Computed values

- bare, unpassivated (-111) surface of the monoclinic polymorph of HfO₂, surface Hf atom (bonded to H and 6 O; 0.8 Å below the adsorbate-free surface's top heavy atom) beside reacted SiH4 (split into SiH3 (on O) and H (on Hf)), at a coverage of 0.76/nm²: PBEsol ΔSCF on r2SCAN+rVV10 geometries (remark: its lab check passed, but had no case like this; its calibration, in a metal, may not carry over; other products may be lower; less sure for a transition metal in a compound) core-level Hf 4f7/2 binding energy (from the vacuum level of the adsorbate-free surface, calibrated to one measured line) 20.83 eV